DFT results

Formula & Space group & Functional & Density of states within about 0.4 eV of the Fermi level [states/eV per atom] & Spin polarisation near the Fermi level [%] & Shear modulus (Hill average) [GPa] & Young's modulus (Hill average) [GPa] & Largest spin moment on one atom [μB] & Energy of mixing from CoNiCu3 and CoPtCu3 in the R3m structure [meV/atom] \\
\hline
Cu₆PtNiCo₂ & Pm & r2SCAN & 0.534 & -25.26 & 68.56 & 183.1 & 1.988 & -22.42 \\